SrF₂(111) slab, reaction Sr(HCOO)2* → Sr vacancy + Sr(HCOO)2(g) at a top Sr atom (originally bonded to 7 F), 1.29 nm² slab cell by rev-vdW-DF2//r2SCAN+rVV10 (remark: not checked against measurements) → desorption energy of the etch product 5.16 eV
HfF₄(1̄11) slab, reaction Hf(hfac)* + 3 F* → Hf vacancy + HfF3(hfac)(g) at a top Hf atom (originally bonded to 6 F), 1.78 nm² slab cell by HSE06-D3(BJ)//r2SCAN+rVV10 (remark: not checked against measurements) → desorption energy of the etch product 3.15 eV
BaF₂(111) slab, reaction Ba(CO)2* + 2 F* → Ba vacancy + BaF2(CO)2(g) at a top Ba atom (originally bonded to 7 F), 1.48 nm² slab cell by rev-vdW-DF2//r2SCAN+rVV10 (remark: not checked against measurements; a state may be metastable) → desorption energy of the etch product 5.31 eV
α-AlF3(01-12) at its fivefold site, reaction Al(PEt3)* + 3 F* → Al vacancy + AlF3(PEt3)(g) at a top Al atom (originally bonded to 5 F), 1.92 nm² cell by RPBE//r2SCAN+rVV10 (remark: not checked against measurements) → desorption energy of the etch product 2.42 eV
GaF₃(011̄2) at its fivefold site, reaction Ga(SCH3)2* + F* → Ga vacancy + GaF(SCH3)2(g) at a top Ga atom (originally bonded to 5 F), 2.01 nm² slab cell by r2SCAN+rVV10 (remark: not checked against measurements; a state may be metastable) → desorption energy of the etch product 4.64 eV
fluorinated α-Al₂O₃(0001) with 10.2×10¹⁴ F/cm², reaction Al(CH3CN)* + 3 F* → Al vacancy + AlF3(CH3CN)(g) at a top Al atom (originally bonded to 3 F and 3 O), surface: rebuilt, cell area: 1.37 nm² by HSE06-D3(BJ)//r2SCAN+rVV10 (remark: not checked against measurements; the surface has many rebuilt forms, and lower ones may exist) → desorption energy of the etch product 5.21 eV
β-PbF2(111), reaction Pb(HCOO)* + F* → Pb vacancy + PbF(HCOO)(g) at a top Pb atom (originally bonded to 7 F), 1.35 nm² cell by RPBE//r2SCAN+rVV10 (remark: not checked against measurements; may include a rearrangement of the surface; the vacancy's form may be peculiar to r2SCAN+rVV10) → desorption energy of the etch product 1.47 eV
fluorinated monoclinic ZrO2(-111), with 18.0 F per nm², reaction Zr(NH2)4* → Zr vacancy + Zr(NH2)4(g) at a top Zr atom (originally bonded to 6 F; already out on the surface, 6.4 Å from its lattice site), in a rebuilt form of the surface, 1.33 nm² cell by ωB97M-V//r2SCAN+rVV10 (remark: not checked against measurements; a state may be metastable; includes a rearrangement of the surface; the surface has many rebuilt forms, and lower ones may exist; the surface is metastable, as it has a lower form) → desorption energy of the etch product 4.79 eV